Computed values

formula, symmetry, case, method, remark, WF [eV], experiment
CSi3, R3m, "(11-20) face, 6.7 Å film", WC, -, 4.7, -
AsP, R3m, "(11-20) face, 16.3 Å film", DFT-PBEsol, -, 4.9, -
SbGaSe2Te, R3m, "nanosheet, 2 layers", r2SCAN+D3(BJ), doubtful, 4.2, -
Ni2LaSiGe, I4mm, "(1 1 0) face, 6.2 Å film", DFT (LDA), -, 4.0, -
Al2CuIr, Cmme, "(1 1 0) face, 8.7 Å film", DFT-PBE, -, 4.7, -
magnesium (Mg), Fm-3m, "(3 1 1) face, 6.8 Å film", PBEsol+D3(BJ), -, 3.5, Mg (P63/mmc): work function = 3.7 eV (in vacuum)
WMoSi4, -, "(100) film, about 8 Å thick ({001} on the underlying tetragonal axes), with Al for the outermost Si", WC, -, 3.2, -
diiridium phosphide (Ir2P), -, "(111) surface slab, about 10 Å thick, with Co for the outermost Ir", DFT-PBE, -, 4.2, -
WNi, P4/mmm, "(1 1 0) face, 11.2 Å film", DFT-PBEsol, -, 4.5, -
Ta3Hf2, C2/m, "(1 0 0) face, 13.8 Å film", rev-vdW-DF2, -, 3.5, -
EuGe2-type calcium disilicide, -, "(11-20) face, 7.8 Å film", DFT-PBE, -, 3.8, -
NbN, I41md, "(110) surface, 4.1 Å film", BLYP, -, 2.1, NbN (phase not stated): work function = 3.92 eV
WSiGe, Cmmm, "(0 1 0) face, 11.9 Å film", DFT (LDA), -, 4.6, -
TaHf, R-3m, "(11-20) face, 6.1 Å film", DFT-PBEsol, -, 3.4, -
osbornite (titanium nitride), -, "(1 1 0) face, 4.5 Å film", DFT-r2SCAN, -, 3.1, TiN (Fm-3m): work function = 4.6 eV
Ga2Ca, -, "(10-10) surface slab, about 8 Å thick", DFT-r2SCAN, -, 4.6, -